Simulation summary

Compound  Space group  Theory  Result
Cu2Sb2Y  Cmcm  DFT-r2SCAN  states at the Fermi level per eV per atom of its element (Y 4d) 0.31; states at the Fermi level per eV per atom of its element (Cu 3d) 0.064; states at the Fermi level per eV per atom of its element (Sb 5s) 0.026; states at the Fermi level per eV per atom of its element (Sb 5p) 0.22
Cd2Pr  P6/mmm  DFT-r2SCAN  states at the Fermi level per eV per atom of its element (Pr 5d) 1.44; states at the Fermi level per eV per atom of its element (Cd 4d) 0.013
AuBr7Rb4  C2/m  r²SCAN+rVV10  states at the Fermi level per eV per atom of its element (Au 5d) 0.23; states at the Fermi level per eV per atom of its element (Br 4p) 0.070
As2C3Ti5  R-3m  DFT-r2SCAN  states at the Fermi level per eV per atom of its element (Ti 3d) 0.79; states at the Fermi level per eV per atom of its element (C 2p) 0.15; states at the Fermi level per eV per atom of its element (As 4s) 0.017; states at the Fermi level per eV per atom of its element (As 4p) 0.68
AgCu3  Cmcm  DFT-r2SCAN  states at the Fermi level per eV per atom of its element (Cu 3d) 0.098; states at the Fermi level per eV per atom of its element (Ag 4d) 0.054
InNi6Zr  P4/mmm  DFT-r2SCAN  states at the Fermi level per eV per atom of its element (Zr 4d) 0.13; states at the Fermi level per eV per atom of its element (Ni 3d) 0.69; states at the Fermi level per eV per atom of its element (In 5s) 0.023; states at the Fermi level per eV per atom of its element (In 5p) 0.086
FeNi6W2  C2/m  DFT-r2SCAN  states at the Fermi level per eV per atom of its element (W 5d) 0.91; states at the Fermi level per eV per atom of its element (Fe 3d) 0.77; states at the Fermi level per eV per atom of its element (Ni 3d) 0.74
AuLa2Pd3Si4  P-4m2  DFT-r2SCAN  states at the Fermi level per eV per atom of its element (La 5d) 0.62; states at the Fermi level per eV per atom of its element (La 4f) 0.086; states at the Fermi level per eV per atom of its element (Pd 4d) 0.20; states at the Fermi level per eV per atom of its element (Au 5d) 0.13; states at the Fermi level per eV per atom of its element (Si 3p) 0.36
AlGa2Ge2RuSc3  Amm2  DFT-r2SCAN  states at the Fermi level per eV per atom of its element (Ge 4p) 0.087
RbTaTe3  P6_3/mmc  r²SCAN+rVV10  states at the Fermi level per eV per atom of its element (Ta 5d) 0.13; states at the Fermi level per eV per atom of its element (Te 5s) 0.002; states at the Fermi level per eV per atom of its element (Te 5p) 0.58
CaNiGe2Si  I4mm  DFT-r2SCAN  states at the Fermi level per eV per atom of its element (Ca 3d) 0.14; states at the Fermi level per eV per atom of its element (Ni 3d) 0.35; states at the Fermi level per eV per atom of its element (Ge 4s) 0.055; states at the Fermi level per eV per atom of its element (Ge 4p) 0.26; states at the Fermi level per eV per atom of its element (Si 3p) 0.34
antiperovskite InNSc3  -  DFT-r2SCAN  states at the Fermi level per eV per atom of its element (Sc 3d) 0.75; states at the Fermi level per eV per atom of its element (In 5s) 0.00; states at the Fermi level per eV per atom of its element (In 5p) 0.007; states at the Fermi level per eV per atom of its element (N 2p) 0.024